DFT results

With DD-PBE0 on HSE06 geometries, we obtain for the (N_{O}–V_{Y}) defect complex in cubic Y2O3 in Ia-3, No. 206 (charge -3, spin 1/2, on the Y site with 6 O at a mean 2.28 Å, about C1 symmetry, nucleus: O with 3 Y at 2.13 to 2.23 Å, 3.25 Å from the atom with the most spin) an isotropic ¹⁷O hyperfine coupling a of -2.57 MHz, an axial ¹⁷O hyperfine coupling b (A∥ = a + 2b) of -1.98 MHz, a quadrupole coupling eQVzz/h of ¹⁷O of -1.18 MHz and a net spin on the atom (in its Voronoi cell) of 0.012 electrons.
With PBEsol on HSE06 geometries, we obtain for Be on Ga's site next to Ca on Ga's site in beta-Ga2O3 in C2/m (charge -1, spin 1/2, on the Ga site with 4 O at a mean 1.84 Å and the Ga site with 6 O at a mean 2.00 Å, about C1 symmetry, nucleus: O with 1 Be at 1.63 Å and 2 Ga at 1.84 to 1.93 Å, 2.41 Å from the atom with the most spin) an isotropic ¹⁷O hyperfine coupling a of -15.5 MHz, an axial ¹⁷O hyperfine coupling b (A∥ = a + 2b) of -30.8 MHz, a quadrupole coupling eQVzz/h of ¹⁷O of 3.49 MHz and a net spin on the atom (in its Voronoi cell) of 0.193 electrons.
Calculations on the Lu_{Hf} defect in polar orthorhombic HfO2 in Pca2_1, No. 29 (charge +1, spin 1, about C1 symmetry, nucleus: O with 3 Hf at 2.13 to 2.27 Å and 1 O at 2.35 Å, 4.41 Å from the atom with the most spin) with DD-PBE0 on HSE06 geometries (remark: a lower, rearranged state exists; the electron may be partly the host's own) yield an isotropic ¹⁷O hyperfine coupling a of -24.4 MHz, an axial ¹⁷O hyperfine coupling b (A∥ = a + 2b) of -42.0 MHz, a quadrupole coupling eQVzz/h of ¹⁷O of -8.05 MHz and a net spin on the atom (in its Voronoi cell) of 0.536 electrons.
With PBEsol on HSE06 geometries, we obtain for Pd on Zn's site in wurtzite ZnO in P63mc (charge +2, spin 1, about C3v symmetry, nucleus: O with 1 Pd at 2.01 Å and 3 Zn at 2.05 Å, 2.01 Å from the atom with the most spin) an isotropic ¹⁷O hyperfine coupling a of -1.71 MHz, an axial ¹⁷O hyperfine coupling b (A∥ = a + 2b) of 1.65 MHz, a quadrupole coupling eQVzz/h of ¹⁷O of -4.97 MHz and a net spin on the atom (in its Voronoi cell) of 0.018 electrons.